SiHCl<sub>3</sub>(ads) → SiHCl<sub>2</sub>(ads) + Cl(ads) on Si-terminated CoSi<sub>2</sub>(111), iPr-dad-precovered at 0.7 nm⁻², 1.49 nm² cell, iPr-dad: 1,4-diisopropyl-1,4-diazabutadiene by rev-vdW-DF2 => Cl-Si separation at the saddle point for the dissociating bond 2.22 Å, ν‡ (magnitude of the imaginary frequency, fixed slab) 69 cm-1, net Bader charge of the adsorbate at the transition state -0.44 e, E<sub>ZPE</sub>(TS) − E<sub>ZPE</sub>(IS) -0.04 eV
decomposition of SiCl<sub>2</sub>* into SiCl* and Cl* over the Mo/Si-terminated (110) facet of MoSi<sub>2</sub> in its tetragonal phase by rev-vdW-DF2 => Cl-Si separation at the saddle point for the dissociating bond 2.73 Å, ν‡ (magnitude of the imaginary frequency, fixed slab) 102 cm-1, net Bader charge of the adsorbate at the transition state -0.77 e, E<sub>ZPE</sub>(TS) − E<sub>ZPE</sub>(IS) -0.01 eV